Computed values

crystal & space group & method & lowest optical phonon at the zone centre (negative if imaginary) [cm⁻¹] \\
\hline
Hf2TaNbGe2 & Immm & r²SCAN & 92.44 \\